{"formula": "rhombohedral Sn₇TiO₁₆", "sg": "R3̄, No. 148", "xc": "r2SCANh", "V/N [Å^3/atom]": 10.7}
{"formula": "BaPd3Ag2", "sg": "Cmmm", "xc": "r²SCAN", "B_0 [GPa]": 91}
{"formula": "tetragonal TlTh₂", "sg": "I4/mcm, No. 140", "xc": "GGA-PBEsol", "ΔH_f [eV/atom]": -0.10}
{"formula": "triclinic PbCaO₃(111) surface", "sg": "P1̄, No. 2", "xc": "r²SCAN", "surface energy σ [J/m^2]": 0.69}
{"formula": "orthorhombic Sn₄RhSr(010) surface", "sg": "Cmcm, No. 63", "xc": "r²SCAN", "remark": "on (010), next to Sn and Sr", "r2SCAN H₂(g) dissociative chemisorption barrier [eV]": 0.86, "H₂ dissociation barrier relative to the adsorbed molecule at the r2SCAN level [eV]": 0.97, "r²SCAN transition state energy for dissociative chemisorption of H₂ [eV]": 0.86}
{"formula": "monoclinic Ga₇InCu₈O₁₆", "sg": "C2/m, No. 12", "xc": "r2SCANh", "V/N [Å^3/atom]": 11.1}
{"formula": "tetragonal ordered Ta₀.₆₂₅Nb₀.₃₇₅", "sg": "P4/mmm, No. 123", "case": "slab: large", "xc": "RPBE", "DFT-RPBE adsorption energy E_ads of F [eV]": -1.688}
{"formula": "triclinic WLiNa₃O₅", "sg": "P1̄, No. 2", "xc": "r²SCAN", "net magnetic moment μ [Bohr magnetons per atom]": 0.00}